DFT-r2SCAN gives BiScSeTe2 (space group R-3m) (remark: doubtful: it includes the strain energy of another functional's geometry) a ΔEf of -0.93 eV/atom. PET-OMat-S (machine-learned potential) gives SrLiBi (space group P-6m2) a ΔEf of -0.73 eV/atom. TPSS gives CuGeSb (space group P2_13) (remark: doubtful: it includes the strain energy of another functional's geometry) a ΔEf of 0.15 eV/atom. DFT-PBEsol predicts that Li2InGaSe2Te2 (space group C2) has a ΔEf of -0.71 eV/atom. DFT (LDA) gives InAlMo2O8 (space group P-3m1) (remark: doubtful: it includes the strain energy of another functional's geometry) a ΔEf of -2.34 eV/atom. AM05 predicts that ZrTiFeAl3 (space group R3m) has a ΔEf of -0.41 eV/atom. DFT-PBEsol gives Zn7S4Se3 (space group R3m) a ΔEf of -0.75 eV/atom. MS-B86bl gives AlBNP (space group Pmm2) a ΔEf of -0.30 eV/atom. DFT-PBEsol predicts that Ru2PtAl3 (space group Cmmm) has a ΔEf of -0.86 eV/atom. DFT-PBEsol gives CoRh4Ti5 (space group P4/mmm) a ΔEf of -0.66 eV/atom. PET-OMat-S (machine-learned potential) gives Rh3Zn2Sb (space group P-3m1) a ΔEf of -0.43 eV/atom. DFT-r2SCAN predicts that Ag7P (space group Fm-3m) has a ΔEf of 0.12 eV/atom.